Calculated properties

crystal  system  theory  remark  EA [eV]
Mg2SnSe6S  sheet  PBE+D3(BJ)  doubtful  4.55
Sb3InSe2Te4  isolated sheet, uniaxial ΔL/L0 = +0.75% along the in-plane direction orthogonal to a shortest lattice vector  LDA  doubtful  4.79